Computed values

Formula; Space group; System; Functional; Remark; Result
4H-SiC; P63mc; C on Si's site next to N on C's site, 4H polytype, charge 0, spin 1/2, on the hexagonal site of C and the quasi-cubic site of Si, about Cs symmetry, nucleus: C with 1 C at 1.57 Å and 3 Si at 1.90 to 1.95 Å, 1.57 Å from the atom with the most spin, mean of 2 alike; HSE06 hybrid DFT; -; "¹³C isotropic hyperfine parameter a_iso -20.8 MHz; dipolar part of the ¹³C hyperfine interaction, (A∥ − A_iso)/2 2.09 MHz; site spin magnetisation (Voronoi-cell integration) 0.017 electrons; s-orbital spin population in the atom's PAW sphere -0.003 electrons; net p-electron spin within the atom's projector augmented-wave sphere -0.006 electrons"
cubic diamond (carbon); -; cobalt substitutional, charge 0, spin 1/2, about C2v symmetry, nucleus: C with 4 C at 1.51 to 1.55 Å, 2.62 Å from the atom with the most spin, mean of 4 alike; PBEsol on HSE06 geometries; -; "¹³C isotropic hyperfine parameter a_iso 9.87 MHz; dipolar part of the ¹³C hyperfine interaction, (A∥ − A_iso)/2 1.55 MHz; site spin magnetisation (Voronoi-cell integration) 0.013 electrons"
h-BN; P63/mmc; C on B's site next to N on B's site, at the measured lattice, charge 0, spin 1/2, about C1 symmetry, nucleus: C with 3 N at 1.28 to 1.42 Å, part of the defect, 2.89 Å from the atom with the most spin; r2SCAN on HSE06 geometries; in a test radical the isotropic part was over 25% off the all-electron value; "¹³C isotropic hyperfine parameter a_iso 9.13 MHz; dipolar part of the ¹³C hyperfine interaction, (A∥ − A_iso)/2 4.62 MHz"
wurtzite aluminum nitride; P63mc; carbon–carbon complex (C_N–C_N), charge +3, spin 1/2, about Cs symmetry, nucleus: C with 1 C at 1.34 Å and 4 Al at 1.93 to 2.30 Å, part of the defect, 1.34 Å from the atom with the most spin; DD-PBE0 on HSE06 geometries; -; "¹³C isotropic hyperfine parameter a_iso 5.59 MHz; dipolar part of the ¹³C hyperfine interaction, (A∥ − A_iso)/2 28.7 MHz; site spin magnetisation (Voronoi-cell integration) 0.287 electrons"